DFT results

Al2Cu in I4/mcm, diffusion of interstitial B, B2H6/H2 atmosphere with 1 bar of each gas, along the fastest direction [001], extrapolated from the dilute regime assuming no compound forms | r2SCAN + harmonic transition-state theory (remark: not checked against measurements) | log₁₀[Φ/(atoms m⁻¹ s⁻¹)] at 100 °C: 9.4 | log₁₀[Φ/(atoms m⁻¹ s⁻¹)] at 400 °C: 17.5
RuSi in Pm-3m, diffusion of interstitial F, P_HF = P_H2 = 1 bar, hypothetical dilute solution with compound formation suppressed | r2SCAN + harmonic transition-state theory (remark: not checked against measurements) | log₁₀[Φ/(atoms m⁻¹ s⁻¹)] at 100 °C: -61.1 | log₁₀[Φ/(atoms m⁻¹ s⁻¹)] at 400 °C: -25.9 | log₁₀[Φ/(atoms m⁻¹ s⁻¹)] at 800 °C: -9.5
Ru in P6_3/mmc, diffusion of interstitial B, B2H6/H2 atmosphere with 1 bar of each gas, along the fastest direction [001], extrapolated from the dilute regime assuming no compound forms | PBEsol + harmonic transition-state theory on rescaled r2SCAN geometries and vibrations (remark: the same calculation in r2SCAN missed its lab check on diffusivities) | log₁₀[Φ/(atoms m⁻¹ s⁻¹)] at 100 °C: -8.9
Ir in Fm-3m, I migration by the interstitial mechanism, on the way I takes a site of Ir and pushes that atom out, under 1 bar of I2, as if the solution stayed dilute and no compound formed | r2SCAN+rVV10 + harmonic transition-state theory on rescaled r2SCAN geometries and vibrations (remark: not checked against measurements; the small cell strains the interstitial, raising its energy; the small cell strains the saddle, raising its energy) | log₁₀[Φ/(atoms m⁻¹ s⁻¹)] at 100 °C: -178.5 | log₁₀[Φ/(atoms m⁻¹ s⁻¹)] at 400 °C: -91.2 | log₁₀[Φ/(atoms m⁻¹ s⁻¹)] at 800 °C: -50.6